Simulation summary

[r²SCAN] ferroelectric orthorhombic ZrO2, substitutional hafnium impurity at the zirconium site (remark: this charge state isn't settled): net atomic charge of Hf from Bader analysis, defect charge state +2 = 2.71 e
[ωB97M-V/SMD//B3LYP-D4] second transition state in the aqueous cleavage of the Si-C bond of SiF3-CF3 (a cluster model of a low-k film, as made or after a plasma) by HF2⁻, 3 further explicit waters, etchant at 1 mol/L, associative path; at this point: Si-F forms and 2 H transfers: Si(central)–C(leaving) Wiberg index = 0.63, IAO-derived charge of the silicon center = 1.93 e, partial charge on the leaving carbon from intrinsic atomic orbital analysis = 0.54 e, Wiberg bond index (WBI) for the incipient Si–F bond = 0.05